DFT results

Crystal & Case & Theory & Remark & Result \\
\hline
reduced-density amorphous InGaZnO$_{4}$ (ρ = 5.53 g cm⁻³) & Ga atom (bonded to 4 O; 3.04 Å from the defect) at an O vacancy (charge +2; the missing O was bonded to 1 Ga and 2 Zn; nearest metals Zn at 2.3 Å, Ga at 2.3 Å, Ga at 3.0 Å, Zn at 3.2 Å and Ga at 3.8 Å) & LAK on r²SCAN geometries & such values missed their lab check; a learned potential made the glass; includes a lasting rearrangement of the glass & NQCC C_Q for Ga-71 -12.3 MHz \\
amorphous indium gallium zinc oxide with an atomic ratio of In:Ga:Zn = 4:2:3 & Ga atom (bonded to 4 O; 3.82 Å from the defect) at interstitial H (charge -1; as H on metal; nearest metals In at 1.9 Å, In at 1.9 Å, Ga at 2.8 Å, Ga at 2.9 Å and In at 3.2 Å) & LAK on r²SCAN geometries & such values missed their lab check; a learned potential made the glass; usually not the lowest form at this charge & NQCC C_Q for Ga-71 -12.7 MHz \\
amorphous indium gallium zinc oxide with an atomic ratio of In:Ga:Zn = 1:3:2 & Ga atom (bonded to 4 O; 3.59 Å from the defect) at an O vacancy holding two H (charge +2; as one H on metal and a hydroxyl; the missing O was bonded to 2 In, 1 Ga and 1 Zn; nearest metals Ga at 1.7 Å, In at 2.2 Å, Zn at 2.6 Å, In at 2.7 Å and Ga at 3.7 Å) & HSE06 on r²SCAN geometries & such values missed their lab check; a learned potential made the glass & NQCC C_Q for Ga-71 -20.0 MHz \\
amorphous Ga2O3 & Ga atom (bonded to 4 O; 3.86 Å from the defect) at an O vacancy holding two H (charge +2; as one H on metal and a hydroxyl; the missing O was bonded to 4 Ga; nearest metals Ga at 1.8 Å, Ga at 2.1 Å, Ga at 2.2 Å, Ga at 2.4 Å and Ga at 3.3 Å) & HSE06 on r²SCAN geometries & such values missed their lab check; a learned potential made the glass & NQCC C_Q for Ga-71 12.1 MHz \\
amorphous indium gallium zinc oxide with an atomic ratio of In:Ga:Zn = 1:2:1 & Ga atom (bonded to 4 O; to 5 O without the defect; 2.90 Å from the defect) at an O vacancy holding one H (charge -1; as H on metal; the missing O was bonded to 1 In and 2 Ga; nearest metals In at 1.6 Å, Ga at 1.7 Å, Ga at 2.0 Å, Zn at 3.4 Å and In at 3.8 Å) & r²SCAN & such values missed their lab check; a learned potential made the glass; metals trap two of the electrons, and in HSE06 such forms are almost never as stable as charge +1 & NQCC C_Q for Ga-71 -22.9 MHz; EFG tensor asymmetry 0.27 \\
amorphous In-Ga-Zn oxide (In:Ga:Zn = 1:4:1) & Ga atom (bonded to 5 O at 1.87 to 2.04 Å) (the lower in coupling of 2 such), defect-free, quenched sample 1 & r²SCAN with semicore states & such values missed their lab check; a learned potential made the glass & NQCC C_Q for Ga-71 -14.5 MHz \\
amorphous In-Ga-Zn oxide (In:Ga:Zn = 2:2:1) & Ga atom (bonded to 4 O at 1.82 to 1.89 Å) (the higher in coupling of 2 such), defect-free, quenched sample 7 & HSE06 on r²SCAN geometries & such values missed their lab check; a learned potential made the glass & NQCC C_Q for Ga-71 16.3 MHz \\
amorphous In-Ga oxide (In:Ga = 1:5) & Ga atom (bonded to 4 O at 1.84 to 1.89 Å) (the lower in coupling of 2 such), defect-free, quenched sample 1 & LAK on r²SCAN geometries & such values missed their lab check; a learned potential made the glass & NQCC C_Q for Ga-71 -3.6 MHz \\